crystal & system & method & remark & result \\
\hline
reaction cyclo[CH2CHCHCHCHCH]* → C6H6* + H* on Rh(111) precovered with 7.9 CO per nm² & 1.01 nm² cell & harmonic transition-state theory on rev-vdW-DF2 & this method missed its lab check on clean surfaces' barriers & log10 k$_{fwd}$ (s⁻¹) at 200 °C 10.5; log10 k$_{fwd}$ (s⁻¹) at 300 °C 11.0; log10 k$_{fwd}$ (s⁻¹) at 400 °C 11.3; log10(k$_{rev}$/s⁻¹) at 300 °C, per site at unit coverages 4.6 \\
step in which adsorbed CHCHCHCO and adsorbed O react to give adsorbed CCHCHCO and adsorbed OH on Ru(0001) & - & harmonic transition-state theory on r2SCAN+rVV10//rev-vdW-DF2 & the same calculation in rev-vdW-DF2 missed its lab check on barriers & log10 of the forward rate coefficient in s⁻¹ per surface site at 200 °C, for unit coverages of the reactants -2.6; log10 of the forward rate coefficient in s⁻¹ per surface site at 300 °C, for unit coverages of the reactants 0.2; log10 of the forward rate coefficient in s⁻¹ per surface site at 400 °C, for unit coverages of the reactants 2.2; log10(k$_{rev}$/s⁻¹) at 300 °C, per site at unit coverages 3.2 \\
surface reaction SiN(CH$_{3}$)$_{2}$* + H* → HN(CH$_{3}$)$_{2}$* + Si* on the Si-terminated tetragonal MoSi$_{2}$(112) surface & - & harmonic transition-state theory on r2SCAN+rVV10//rev-vdW-DF2 & the same calculation in rev-vdW-DF2 missed its lab check on barriers; the saddle is only one stage's, and another may be higher; DFT didn't follow the whole path & log10 of the forward rate coefficient in s⁻¹ per surface site at 200 °C, for unit coverages of the reactants 2.3; log10 of the forward rate coefficient in s⁻¹ per surface site at 300 °C, for unit coverages of the reactants 4.2; log10 of the forward rate coefficient in s⁻¹ per surface site at 400 °C, for unit coverages of the reactants 5.6; log10(k$_{rev}$/s⁻¹) at 300 °C, per site at unit coverages 3.4 \\
surface reaction NH$_{3}$* + Br* → NH$_{2}$* + HBr* on the Al-terminated Al$_{3}$Ti(110) surface & - & harmonic transition-state theory on r2SCAN+rVV10//rev-vdW-DF2 & the same calculation in rev-vdW-DF2 missed its lab check on barriers; a lower path, on which other bonds change too, may exist; a lower minimum lies just before the saddle & log10 of the forward rate coefficient in s⁻¹ per surface site at 200 °C, for unit coverages of the reactants -3.1; log10 of the forward rate coefficient in s⁻¹ per surface site at 300 °C, for unit coverages of the reactants -0.5; log10 of the forward rate coefficient in s⁻¹ per surface site at 400 °C, for unit coverages of the reactants 1.3 \\
CH$_{3}$NCH(a) → CH$_{3}$NC(a) + H(a) on the (110) face of CsCl-prototype RuSi terminated by both Ru and Si & - & harmonic transition-state theory on RPBE//rev-vdW-DF2 & - & log10 k$_{fwd}$ (s⁻¹) at 200 °C 1.7; log10 k$_{fwd}$ (s⁻¹) at 300 °C 3.7; log10 k$_{fwd}$ (s⁻¹) at 400 °C 5.1; log10(k$_{rev}$/s⁻¹) at 300 °C, per site at unit coverages -0.3 \\
the reaction CCH2CH2CH(O)CHC* → CCHCH2CH(O)CHC* + H* on W(110) & - & harmonic transition-state theory on RPBE//rev-vdW-DF2 & - & log10 k$_{fwd}$ (s⁻¹) at 200 °C 9.8; log10 k$_{fwd}$ (s⁻¹) at 300 °C 10.4; log10 k$_{fwd}$ (s⁻¹) at 400 °C 10.8; log10(k$_{rev}$/s⁻¹) at 300 °C, per site at unit coverages 7.0 \\
H loss from adsorbed CH$_{2}$CCH to give CH$_{2}$CC* and H* on β-Mo$_{2}$N(001) with Mo/N termination & - & harmonic transition-state theory on RPBE//rev-vdW-DF2 & the program warned about an electronic state & log10 k$_{fwd}$ (s⁻¹) at 200 °C 10.8; log10 k$_{fwd}$ (s⁻¹) at 300 °C 11.2; log10 k$_{fwd}$ (s⁻¹) at 400 °C 11.5; log10(k$_{rev}$/s⁻¹) at 300 °C, per site at unit coverages 8.8 \\
AlH$_{3}$* + ScCl$_{3}$* → AlH$_{3}$Cl* + ScCl$_{2}$* on Al$_{3}$Sc(111) (Al/Sc termination) & - & harmonic transition-state theory on rev-vdW-DF2 & this method missed its lab check on barriers; the saddle is only one stage's, and another may be higher; DFT didn't follow the whole path & log10 of the forward rate coefficient in s⁻¹ per surface site at 200 °C, for unit coverages of the reactants 1.9; log10 of the forward rate coefficient in s⁻¹ per surface site at 300 °C, for unit coverages of the reactants 4.0; log10 of the forward rate coefficient in s⁻¹ per surface site at 400 °C, for unit coverages of the reactants 5.5 \\
scission of surface-bound CH$_{2}$C into surface-bound CH$_{2}$ and a carbon adatom on the Al/Ni termination of NiAl(110) & - & harmonic transition-state theory on rev-vdW-DF2 & this method missed its lab check on barriers & log10 k$_{fwd}$ (s⁻¹) at 200 °C -4.4; log10 k$_{fwd}$ (s⁻¹) at 300 °C -1.4; log10 k$_{fwd}$ (s⁻¹) at 400 °C 0.7; log10(k$_{rev}$/s⁻¹) at 300 °C, per site at unit coverages 5.3 \\
bond-breaking step that turns adsorbed CHC into adsorbed C2 plus hydrogen adatom on Hf/N-terminated HfN(100) & - & harmonic transition-state theory on RPBE//rev-vdW-DF2 & the program warned about an electronic state & log10 k$_{fwd}$ (s⁻¹) at 200 °C -2.3; log10 k$_{fwd}$ (s⁻¹) at 300 °C 0.4; log10 k$_{fwd}$ (s⁻¹) at 400 °C 2.3; log10(k$_{rev}$/s⁻¹) at 300 °C, per site at unit coverages 1.8 \\
reaction H2* → 2 H* on Al-terminated θ-CuAl2(001) precovered with 2.7 (Cp) per nm² & 1.83 nm² cell & harmonic transition-state theory on rev-vdW-DF2 & this method missed its lab check on clean surfaces' barriers & log10 k$_{fwd}$ (s⁻¹) at 200 °C 0.3; log10 k$_{fwd}$ (s⁻¹) at 300 °C 2.1; log10 k$_{fwd}$ (s⁻¹) at 400 °C 3.3; log10(k$_{rev}$/s⁻¹) at 300 °C, per site at unit coverages 4.4; common logarithm of the reaction probability per surface collision from the gas phase at 300 °C, layer blocking not included -10.2 \\
surface reaction cyclo[C(CHCH)CCHCHCH](ads) → cyclo[C(CCH)CCHCHCH](ads) + H(ads) on Ir(211) & - & harmonic transition-state theory on r2SCAN+rVV10//rev-vdW-DF2 & the same calculation in rev-vdW-DF2 missed its lab check on barriers & log10 k$_{fwd}$ (s⁻¹) at 200 °C 8.1; log10 k$_{fwd}$ (s⁻¹) at 300 °C 9.0; log10 k$_{fwd}$ (s⁻¹) at 400 °C 9.7; log10(k$_{rev}$/s⁻¹) at 300 °C, per site at unit coverages 3.6 \\
CH$_{3}$C(CH$_{3}$)N_ads → CH$_{3}$C(CH$_{2}$)N_ads + H_ads on silicon-terminated Mo$_{3}$Si(110) & - & harmonic transition-state theory on optB88-vdW//rev-vdW-DF2 & the same calculation in rev-vdW-DF2 missed its lab check on barriers & log10 k$_{fwd}$ (s⁻¹) at 200 °C 2.4; log10 k$_{fwd}$ (s⁻¹) at 300 °C 4.1; log10 k$_{fwd}$ (s⁻¹) at 400 °C 5.3; log10(k$_{rev}$/s⁻¹) at 300 °C, per site at unit coverages 7.7 \\
dissociation of adsorbed N$_{2}$ into 2 adsorbed N atoms on Mo(110) at a Si precoverage of 16.9 nm⁻² & 1.12 nm² cell & harmonic transition-state theory on optB88-vdW//rev-vdW-DF2 & the same calculation in rev-vdW-DF2 missed its lab check on clean surfaces' barriers; the barrier may be too high, as the path starts above the reactants' lowest state; a lower path, on which other bonds change too, may exist & log10 k$_{fwd}$ (s⁻¹) at 200 °C -5.0; log10 k$_{fwd}$ (s⁻¹) at 300 °C -2.6; log10 k$_{fwd}$ (s⁻¹) at 400 °C -0.9; log10(k$_{rev}$/s⁻¹) at 300 °C, per site at unit coverages -13.2; log10 of the reaction probability per gas-surface collision at 300 °C -14.4 \\
the reaction iPr-amd* + H2O2* → HiPr-amd* + OOH* on Cu(111) & HiPr-amd: N,N'-diisopropylacetamidine, iPr-amd: N,N'-diisopropylacetamidinate & harmonic transition-state theory on RPBE//rev-vdW-DF2 & - & log10 of the forward rate coefficient in s⁻¹ per surface site at 200 °C, for unit coverages of the reactants 6.0; log10 of the forward rate coefficient in s⁻¹ per surface site at 300 °C, for unit coverages of the reactants 6.8; log10 of the forward rate coefficient in s⁻¹ per surface site at 400 °C, for unit coverages of the reactants 7.4; log10(k$_{rev}$/s⁻¹) at 300 °C, per site at unit coverages 5.3 \\
elementary step CCCC(ads) → CCC(ads) + C(ads) on tetragonal WSi$_{2}$(112) with Si termination & - & harmonic transition-state theory on rev-vdW-DF2 & this method missed its lab check on barriers; the surface itself rearranges; the barrier may be too low, as DFT didn't follow the whole path; the barrier may be far too high, as the path may not begin at the reactant's lowest pose & log10 k$_{fwd}$ (s⁻¹) at 200 °C -2.8; log10 k$_{fwd}$ (s⁻¹) at 300 °C 0.2; log10 k$_{fwd}$ (s⁻¹) at 400 °C 2.3; log10(k$_{rev}$/s⁻¹) at 300 °C, per site at unit coverages 1.8 \\
cyclo[CH$_{2}$CH$_{2}$CH$_{2}$CH$_{2}$CH$_{2}$]* → cyclo[CH$_{2}$CH$_{2}$CH$_{2}$CH$_{2}$CH]* + H* on C54-type TiSi$_{2}$(111) with Si termination & - & harmonic transition-state theory on rev-vdW-DF2 & this method missed its lab check on barriers & log10 k$_{fwd}$ (s⁻¹) at 200 °C -2.3; log10 k$_{fwd}$ (s⁻¹) at 300 °C 0.0; log10 k$_{fwd}$ (s⁻¹) at 400 °C 1.7; log10(k$_{rev}$/s⁻¹) at 300 °C, per site at unit coverages 1.2; log10 of the reaction probability per gas-surface collision at 300 °C -12.4 \\
decomposition of the PF adsorbate to F and P adatoms on cobalt (0001) & - & harmonic transition-state theory on r2SCAN+rVV10//rev-vdW-DF2 & the same calculation in rev-vdW-DF2 missed its lab check on barriers & log10 k$_{fwd}$ (s⁻¹) at 200 °C 5.1; log10 k$_{fwd}$ (s⁻¹) at 300 °C 6.5; log10 k$_{fwd}$ (s⁻¹) at 400 °C 7.5; log10(k$_{rev}$/s⁻¹) at 300 °C, per site at unit coverages 2.3 \\
CH$_{3}$N_ads → CH$_{3}$_ads + N_ads on silicon-terminated Mo$_{5}$Si$_{3}$(110) & - & harmonic transition-state theory on rev-vdW-DF2 & this method missed its lab check on barriers & log10 k$_{fwd}$ (s⁻¹) at 200 °C -9.7; log10 k$_{fwd}$ (s⁻¹) at 300 °C -5.6; log10 k$_{fwd}$ (s⁻¹) at 400 °C -2.7; log10(k$_{rev}$/s⁻¹) at 300 °C, per site at unit coverages -4.7 \\
reaction Al(EtCp)(CH3)* → Al(EtCp)* + CH3* on Al/Co-terminated CoAl(110) & - & harmonic transition-state theory on rev-vdW-DF2 & this method missed its lab check on barriers; a much lower path may exist & log10 k$_{fwd}$ (s⁻¹) at 200 °C -3.5; log10 k$_{fwd}$ (s⁻¹) at 300 °C -0.9; log10 k$_{fwd}$ (s⁻¹) at 400 °C 1.0; log10(k$_{rev}$/s⁻¹) at 300 °C, per site at unit coverages 0.1 \\
elementary step NH$_{2}$N* + * → NH$_{2}$* + N* on Ni(111) & - & harmonic transition-state theory on RPBE//rev-vdW-DF2 & - & log10 k$_{fwd}$ (s⁻¹) at 200 °C 2.5; log10 k$_{fwd}$ (s⁻¹) at 300 °C 4.3; log10 k$_{fwd}$ (s⁻¹) at 400 °C 5.5; log10(k$_{rev}$/s⁻¹) at 300 °C, per site at unit coverages -1.1 \\
SiF$_{2}$CH$_{3}$_ads → SiFCH$_{3}$_ads + F_ads on silicon-terminated NbSi$_{2}$(10$\bar{1}$2) & - & harmonic transition-state theory on r2SCAN+rVV10//rev-vdW-DF2 & the same calculation in rev-vdW-DF2 missed its lab check on barriers & log10 k$_{fwd}$ (s⁻¹) at 200 °C 7.1; log10 k$_{fwd}$ (s⁻¹) at 300 °C 8.1; log10 k$_{fwd}$ (s⁻¹) at 400 °C 8.8; log10(k$_{rev}$/s⁻¹) at 300 °C, per site at unit coverages 10.4 \\
the reaction HCHO* → HCO* + H* on Al-terminated RuAl(100) & - & harmonic transition-state theory on RPBE//rev-vdW-DF2 & - & log10 k$_{fwd}$ (s⁻¹) at 200 °C 4.9; log10 k$_{fwd}$ (s⁻¹) at 300 °C 6.2; log10 k$_{fwd}$ (s⁻¹) at 400 °C 7.2; log10(k$_{rev}$/s⁻¹) at 300 °C, per site at unit coverages 11.9; log10 of the reaction probability per gas-surface collision at 300 °C 0.0 \\
surface step Al(CH$_{3}$)$_{3}$Br* + TaBr$_{4}$* → Al(CH$_{3}$)$_{2}$Br* + Ta(CH$_{3}$)Br$_{4}$* on the aluminum-terminated (110) face of Al$_{3}$Ta & - & harmonic transition-state theory on rev-vdW-DF2 & this method missed its lab check on barriers; only an estimate, as no saddle converged; further bonds break past the saddle & log10 of the forward rate coefficient in s⁻¹ per surface site at 200 °C, for unit coverages of the reactants -6.4; log10 of the forward rate coefficient in s⁻¹ per surface site at 300 °C, for unit coverages of the reactants -3.1; log10 of the forward rate coefficient in s⁻¹ per surface site at 400 °C, for unit coverages of the reactants -0.8; log10(k$_{rev}$/s⁻¹) at 300 °C, per site at unit coverages 1.1 \\
dissociation of adsorbed C$_{2}$H$_{2}$ into 2 adsorbed CH on the Si/Ti-terminated Ti$_{5}$Si$_{3}$(0001) surface & - & harmonic transition-state theory on RPBE//rev-vdW-DF2 & its magnetic state may differ from rev-vdW-DF2's; the program warned about an electronic state; the saddle has no imaginary mode on a rigid slab; the barrier may be too low, as DFT didn't follow the whole path & log10 k$_{fwd}$ (s⁻¹) at 200 °C -5.0; log10 k$_{fwd}$ (s⁻¹) at 300 °C -1.7; log10 k$_{fwd}$ (s⁻¹) at 400 °C 0.6 \\
dissociation of adsorbed C$_{2}$H$_{2}$ into 2 adsorbed CH on the N/Ti-terminated TiN(100) surface & - & harmonic transition-state theory on RPBE//rev-vdW-DF2 & - & log10 k$_{fwd}$ (s⁻¹) at 200 °C -4.7; log10 k$_{fwd}$ (s⁻¹) at 300 °C -1.6; log10 k$_{fwd}$ (s⁻¹) at 400 °C 0.5; log10(k$_{rev}$/s⁻¹) at 300 °C, per site at unit coverages 8.4; log10 of the reaction probability per gas-surface collision at 300 °C -18.9 \\
the reaction SiCl3CH2CHCH2* → SiCl2CH2CHCH2* + Cl* on Si-terminated PtSi(011) (axes b < a < c) & - & harmonic transition-state theory on RPBE//rev-vdW-DF2 & - & log10 k$_{fwd}$ (s⁻¹) at 200 °C 1.0; log10 k$_{fwd}$ (s⁻¹) at 300 °C 3.1; log10 k$_{fwd}$ (s⁻¹) at 400 °C 4.5; log10(k$_{rev}$/s⁻¹) at 300 °C, per site at unit coverages -2.5; log10 of the reaction probability per gas-surface collision at 300 °C -10.4 \\
splitting of adsorbed SiICH3 into adsorbed SiCH3 and one iodine adatom on the silicon-terminated (210) face of TiSi (axis lengths b < c < a) & - & harmonic transition-state theory on optB88-vdW//rev-vdW-DF2 & the same calculation in rev-vdW-DF2 missed its lab check on barriers & log10 k$_{fwd}$ (s⁻¹) at 200 °C 11.0; log10 k$_{fwd}$ (s⁻¹) at 300 °C 11.3; log10 k$_{fwd}$ (s⁻¹) at 400 °C 11.6; log10(k$_{rev}$/s⁻¹) at 300 °C, per site at unit coverages 13.1 \\
reaction Ta(N(CH3)2)3(NH3)* → Ta(N(CH3)2)2(NH3)* + N(CH3)2* on N-terminated ε-TaN(10-11) & - & harmonic transition-state theory on optB88-vdW//rev-vdW-DF2 & the same calculation in rev-vdW-DF2 missed its lab check on barriers & log10 k$_{fwd}$ (s⁻¹) at 200 °C 8.8; log10 k$_{fwd}$ (s⁻¹) at 300 °C 9.6; log10 k$_{fwd}$ (s⁻¹) at 400 °C 10.1; log10(k$_{rev}$/s⁻¹) at 300 °C, per site at unit coverages -0.6 \\
bond-breaking step that turns adsorbed RhH(PF$_{3}$)$_{2}$ into adsorbed Rh(PF$_{3}$)$_{2}$ plus hydrogen adatom on Al/Rh-terminated RhAl(110) & - & harmonic transition-state theory on RPBE//rev-vdW-DF2 & - & log10 k$_{fwd}$ (s⁻¹) at 200 °C 12.7; log10 k$_{fwd}$ (s⁻¹) at 300 °C 12.7; log10 k$_{fwd}$ (s⁻¹) at 400 °C 12.8; log10(k$_{rev}$/s⁻¹) at 300 °C, per site at unit coverages 10.6 \\